{"compound": "Si at the coincidence interface of Ir(111) with TiN(001)", "system": "one solute atom per 1.02 nm², matched at 16:11 surface cells, rotated by 4.3°, TiN strained by 3.6% and 0.3%", "method": "r2SCAN", "remark": "this method missed its lab check; an idealized interface, with no sites tried inside the TiN", "Δ(2γ_int) per solute atom in the Rice-Wang model, solute on the Ir fracture surface (negative = embrittling) [eV]": -0.41, "areal change in interface separation energy caused by the solute, solute left on the Ir surface [J m⁻²]": -0.06}
{"compound": "Mn substituting for Sc at the coincidence interface of Al3Sc(111) with Ti-terminated TiN(111)", "system": "one solute atom per 0.87 nm², matched at 1:4 surface cells, rotated by 0°, TiN strained by -3.4% and -3.4%", "method": "PBEsol", "remark": "the same calculation in r2SCAN missed its lab check; an idealized interface, with no sites tried inside the TiN; the conductor would break within itself first", "ΔW_sep per solute atom (Rice-Wang), solute on the Al3Sc fracture surface, negative for embrittlement [eV]": 0.22}
{"compound": "Al-for-Si substitution at the CSL interface of tetragonal WSi2(110) and TiN(111) (N-terminated)", "system": "one impurity atom per 0.71 nm², near-coincidence match of 4:9 surface cells, in-plane rotation 0.2°, misfit accommodated by straining TiN 1.2% and 0.4%", "method": "PBEsol", "remark": "the same calculation in r2SCAN missed its lab check; an idealized interface, with no sites tried inside the TiN; the fracture surfaces are metastable", "ΔW_sep per solute atom (Rice-Wang), solute on the WSi2 fracture surface, negative for embrittlement [eV]": 0.36}
{"compound": "Zr-segregated Mo(110)/3C-SiC(111) coincidence interface, Si-terminated", "system": "one impurity atom per 0.84 nm², near-coincidence match of 6:5 surface cells, in-plane rotation 19.5°, misfit accommodated by straining SiC 2.3% and 0.2%", "method": "r2SCAN", "remark": "this method missed its lab check; an idealized interface, with no sites tried inside the SiC", "Δ(2γ_int) per solute atom in the Rice-Wang model, solute on the Mo fracture surface (negative = embrittling) [eV]": -0.08, "areal change in interface separation energy caused by the solute, solute left on the Mo surface [J m⁻²]": -0.02}
{"compound": "C at the coincidence interface of Mo(110) with β-Si3N4(0001)", "system": "one solute atom per 1.05 nm², matched at 15:2 surface cells, rotated by 19.5°, Si3N4 strained by 3.6% and 1.5%", "method": "RPBE", "remark": "the same calculation in r2SCAN missed its lab check; an idealized interface, with no sites tried inside the Si3N4; a lower structure may exist; the fracture surfaces are metastable; the parted face has a broken bond, near which the guest sits; includes a transfer of charge that parted faces wouldn't have", "ΔW_sep per solute atom (Rice-Wang), solute on the Si3N4 fracture surface, negative for embrittlement [eV]": 0.36}
{"compound": "Sc solute at the Σ5(210)[001] STGB in bcc Mo", "system": "one solute per 0.89 nm² of boundary area", "method": "RPBE", "remark": "only its sign in r2SCAN was checked against measurements", "ΔW_sep per solute atom (Rice-Wang), as-cleaved solute site, negative for embrittlement [eV]": -0.54}
{"compound": "Cu in place of Si at the Pnma-NiSi(010)/TaN(0001) coincidence interface, the latter Ta-terminated and WC-type", "system": "one impurity atom per 1.42 nm², near-coincidence match of 5:19 surface cells, in-plane rotation 7.4°, misfit accommodated by straining TaN 3.5% and -3%", "method": "PBEsol", "remark": "the same calculation in r2SCAN missed its lab check; an idealized interface, with no sites tried inside the TaN; the conductor would break within itself first", "ΔW_sep per solute atom (Rice-Wang), solute on the NiSi fracture surface, negative for embrittlement [eV]": -0.32}
{"compound": "Ta at the coincidence boundary between W (001) and TiN (001)", "system": "one impurity atom per 0.80 nm², near-coincidence match of 8:9 surface cells, in-plane rotation 45°, misfit accommodated by straining TiN -0.2% and -0.2%", "method": "PBEsol", "remark": "the same calculation in r2SCAN missed its lab check; an idealized interface, with no sites tried inside the TiN", "Δ(2γ_int) per solute atom in the Rice-Wang model, solute on the W fracture surface (negative = embrittling) [eV]": -0.38}
{"compound": "Si→W substitution at the coincident-site-lattice interface of C54 TiSi2(001) and Ru(0001)", "system": "area per solute atom 0.79 nm², surface unit cell ratio 1:3, rotation angle 29.9°, Ru strain 2% and 1.4%, axis convention a < b < c", "method": "RPBE", "remark": "the same calculation in r2SCAN missed its lab check; an idealized interface, with no sites tried inside the Ru; the conductor would break within itself first", "Δ(2γ_int) per solute atom in the Rice-Wang model, solute on the Ru fracture surface (negative = embrittling) [eV]": 0.82}
{"compound": "Ti substituting for Co at the coincidence interface of Si-terminated CoSi2(111) with Ti(0001)", "system": "one solute atom per 0.86 nm², matched at 7:12 surface cells, rotated by 10.9°, Ti strained by -2.2% and -2.2%", "method": "RPBE", "remark": "the same calculation in r2SCAN missed its lab check; an idealized interface, with no sites tried inside the Ti; the partner has distorted; the interface was relaxed in a higher electronic state; the conductor would break within itself first", "ΔW_sep per solute atom (Rice-Wang), solute on the CoSi2 fracture surface, negative for embrittlement [eV]": -0.23}
{"compound": "nickel at a Σ = 7 (111) twist boundary in an fcc copper bicrystal", "system": "one solute per 1.16 nm² of boundary area", "method": "PBEsol", "remark": "only its sign in r2SCAN was checked against measurements", "change in Griffith work of interfacial separation per solute atom (Rice-Wang, negative if embrittling), solute at the energetically preferred site on either fracture surface [eV]": 0.01}
{"compound": "F solute atom at the [001] symmetric tilt Σ5 (210) grain boundary in face-centred cubic Au", "system": "one solute per 0.76 nm² of boundary area", "method": "r2SCAN", "remark": "only its sign was checked against measurements", "change in Griffith work of interfacial separation per solute atom (Rice-Wang, negative if embrittling), solute at the energetically preferred site on either fracture surface [eV]": -0.80, "ΔW_sep (solute at its lowest-energy fracture-surface site) [J m⁻²]": -0.17}
{"compound": "Ni at the coincidence interface of Ru(0001) with N-terminated WC-type TaN(0001)", "system": "one solute atom per 1.01 nm², matched at 16:13 surface cells, rotated by 13.9°, TaN strained by 2.2% and 2.2%", "method": "r2SCAN", "remark": "this method missed its lab check; an idealized interface, with no sites tried inside the TaN; the fracture surfaces are metastable", "ΔW_sep per solute atom (Rice-Wang), solute on the TaN fracture surface, negative for embrittlement [eV]": 0.23, "ΔW_sep (solute on the TaN fracture surface) [J m⁻²]": 0.04}
{"compound": "Ir at the Cu(111)/β-Si3N4(0001) coincidence interface", "system": "one impurity atom per 0.50 nm², near-coincidence match of 9:1 surface cells, in-plane rotation 0°, misfit accommodated by straining Si3N4 -0.3% and -0.3%", "method": "r2SCAN", "remark": "this method missed its lab check; an idealized interface, with no sites tried inside the Si3N4; the conductor would break within itself first; the fracture surfaces are metastable", "Δ(2γ_int) per solute atom in the Rice-Wang model, solute on the Cu fracture surface (negative = embrittling) [eV]": 0.38, "areal change in interface separation energy caused by the solute, solute left on the Cu surface [J m⁻²]": 0.12}
{"compound": "In at the coincidence boundary between Cu (001) and TiN (001)", "system": "one impurity atom per 0.83 nm², near-coincidence match of 13:9 surface cells, in-plane rotation 33.7°, misfit accommodated by straining TiN 1.5% and 1.5%", "method": "RPBE", "remark": "the same calculation in r2SCAN missed its lab check; an idealized interface, with no sites tried inside the TiN", "Δ(2γ_int) per solute atom in the Rice-Wang model, solute on the Cu fracture surface (negative = embrittling) [eV]": -0.46}
{"compound": "Al in place of Ti at the coincidence-lattice heterointerface of C54 TiSi2(001) and body-centred cubic Ta(110)", "system": "area per solute atom 1.18 nm², surface unit cell ratio 6:15, rotation angle 10.7°, Ta strain 1.6% and 0.2%, axis convention a < b < c", "method": "PBEsol", "remark": "the same calculation in r2SCAN missed its lab check; an idealized interface, with no sites tried inside the Ta; the conductor would break within itself first", "ΔW_sep per solute atom (Rice-Wang), solute on the TiSi2 fracture surface, negative for embrittlement [eV]": -0.21}
{"compound": "Ni at the coincidence interface of Ru(0001) with TiN(001)", "system": "one solute atom per 1.01 nm², matched at 16:11 surface cells, rotated by 4.3°, TiN strained by 3.1% and -0.2%", "method": "RPBE", "remark": "the same calculation in r2SCAN missed its lab check; an idealized interface, with no sites tried inside the TiN", "Δ(2γ_int) per solute atom in the Rice-Wang model, solute on the Ru fracture surface (negative = embrittling) [eV]": 0.62}